| Formula | Symmetry | Method | Result |
|---|---|---|---|
| monoclinic Ca(H₂PO₂)₂ | C2/c | r²SCAN+rVV10 | principal component of the electric field gradient at the calcium site 0.78 ×10²¹ V/m²; calcium electric field gradient (EFG) asymmetry parameter 0.44; Ca quadrupolar coupling constant C_Q (absolute value) 0.770 MHz; max. NQR freq. (Ca) 0.162 MHz; principal component of the electric field gradient at the phosphorus site 1.25 ×10²¹ V/m²; phosphorus electric field gradient (EFG) asymmetry parameter 0.46 |
| tetragonal Cu₂SiTe₄ | I4̄2m | r²SCAN+rVV10 | principal component of the electric field gradient at the copper site 0.05 ×10²¹ V/m²; copper electric field gradient (EFG) asymmetry parameter 0.00; Cu quadrupolar coupling constant C_Q (absolute value) 0.252 MHz; max. NQR freq. (Cu) 0.126 MHz; principal component of the electric field gradient at the silicon site 0.07 ×10²¹ V/m²; silicon electric field gradient (EFG) asymmetry parameter 0.00 |
| Li15Ge4 | I-43d | r2SCAN meta-GGA | principal component of the electric field gradient at the germanium site -0.71 ×10²¹ V/m²; germanium electric field gradient (EFG) asymmetry parameter 0.00; Ge quadrupolar coupling constant C_Q (absolute value) 3.37 MHz; max. NQR freq. (Ge) 0.561 MHz |
| rhombohedral RhNb₃(PO₄)₆ | R3 | r2SCAN meta-GGA | principal component of the electric field gradient at the rhodium site -0.133 ×10²¹ V/m²; rhodium electric field gradient (EFG) asymmetry parameter 0.00 |
| Zr3PdCu2Al3 | P-62m | r2SCAN meta-GGA | principal component of the electric field gradient at the zirconium site -6.86 ×10²¹ V/m²; zirconium electric field gradient (EFG) asymmetry parameter 0.45; Zr quadrupolar coupling constant C_Q (absolute value) 29.2 MHz; max. NQR freq. (Zr) 8.44 MHz; principal component of the electric field gradient at the palladium site -5.15 ×10²¹ V/m²; palladium electric field gradient (EFG) asymmetry parameter 0.00 |
| triclinic C₁₀H₇Br₃N₂O | P1̄ | r²SCAN+rVV10 | principal component of the electric field gradient at the oxygen site 23.2 ×10²¹ V/m²; oxygen electric field gradient (EFG) asymmetry parameter 0.83; O quadrupolar coupling constant C_Q (absolute value) 14.4 MHz; max. NQR freq. (O) 3.90 MHz |
| monoclinic NaLiNi(PO₄)F | P2₁/c | r²SCAN+U | principal component of the electric field gradient at the phosphorus site -1.25 ×10²¹ V/m²; phosphorus electric field gradient (EFG) asymmetry parameter 0.62; principal component of the electric field gradient at the fluorine site -4.08 ×10²¹ V/m²; fluorine electric field gradient (EFG) asymmetry parameter 0.24 |
| KRuIrO6 | P312 | r2SCAN meta-GGA | principal component of the electric field gradient at the potassium site -1.43 ×10²¹ V/m²; potassium electric field gradient (EFG) asymmetry parameter 0.00; K quadrupolar coupling constant C_Q (absolute value) 2.09 MHz; max. NQR freq. (K) 1.04 MHz; principal component of the electric field gradient at the ruthenium site 6.81 ×10²¹ V/m²; ruthenium electric field gradient (EFG) asymmetry parameter 0.00 |
| tetragonal Ca₂CoCuN (calcium cobalt copper nitride) | P4/mmm | r2SCAN meta-GGA | principal component of the electric field gradient at the calcium site -5.06 ×10²¹ V/m²; calcium electric field gradient (EFG) asymmetry parameter 0.03; Ca quadrupolar coupling constant C_Q (absolute value) 4.99 MHz; max. NQR freq. (Ca) 1.07 MHz; principal component of the electric field gradient at the cobalt site -0.58 ×10²¹ V/m²; cobalt electric field gradient (EFG) asymmetry parameter 0.00 |
| orthorhombic ordered CrSeBr₀.₅Cl₀.₅ | Pmm2 | r²SCAN+rVV10 | principal component of the electric field gradient at the bromine site -21.6 ×10²¹ V/m²; bromine electric field gradient (EFG) asymmetry parameter 0.07; Br quadrupolar coupling constant C_Q (absolute value) 161 MHz; max. NQR freq. (Br) 80.8 MHz; principal component of the electric field gradient at the chlorine site -9.73 ×10²¹ V/m²; chlorine electric field gradient (EFG) asymmetry parameter 0.48 |
| Gd2ReC2 | Pnma | r2SCAN meta-GGA | principal component of the electric field gradient at the rhenium site -44.0 ×10²¹ V/m²; rhenium electric field gradient (EFG) asymmetry parameter 0.81; Re quadrupolar coupling constant C_Q (absolute value) 2066 MHz; max. NQR freq. (Re) 564 MHz |
| rhombohedral K₂TlScF₆ (potassium thallium scandium fluoride) | R3̄ | r2SCAN meta-GGA | principal component of the electric field gradient at the potassium site 1.70 ×10²¹ V/m²; potassium electric field gradient (EFG) asymmetry parameter 0.00; K quadrupolar coupling constant C_Q (absolute value) 2.47 MHz; max. NQR freq. (K) 1.24 MHz; principal component of the electric field gradient at the thallium site 6.49 ×10²¹ V/m²; thallium electric field gradient (EFG) asymmetry parameter 0.00 |